First-principles data

When trigonal InGa₄AlSb₆ in P3m1, #156 is calculated with HSEsol, the calculated direct band gap is 0.393 eV.
When trigonal Cd₃HgSTe₃ in P3m1, #156 (-0.5% axial strain in the [112̄0] direction) is calculated with hybrid DFT (HSE06), the calculated direct band gap is 0.352 eV.
When GaCl in C2/m (+1.2% shear strain between [100] and [010]) is calculated with LDA (VWN), the calculated direct band gap is 0.500 eV.
When trigonal HfZr₂C₃ in P3m1, #156 (biaxial ε∥ = -0.8%, (0001) plane) is calculated with RS-DDH, the calculated direct band gap is 0.720 eV.
When orthorhombic ordered GaP₀.₆As₀.₄ in Imm2, #44 (at the lattice parameters of Al₅P₃As₂) is calculated with M06-HF, the calculated direct band gap is 6.181 eV. Experimentally, GaP0.6As0.4 (alloy, F-43m) has a smallest direct gap of 2.16 eV (polycrystal, 1e+17 carriers per cm³, 300 K, electroreflectance).
When orthorhombic YIn₂AlN₄ in Cmmm, #65 (at the lattice parameters of ScIn₂AlN₄) is calculated with HSE12s, the calculated direct band gap is 2.154 eV.
When α-B in R-3m (+1.5% uniaxial strain along [11-20]) is calculated with WC, the calculated direct band gap is 1.953 eV. Measurements on B (amorphous) find a smallest direct gap of 2.08 eV (298 K, onset of direct absorption, tentative assignment, 0.37 um film, optical absorption).
When PbSe2 in Pa-3 is calculated with DFT-PBEsol, the calculated direct band gap is 0.514 eV.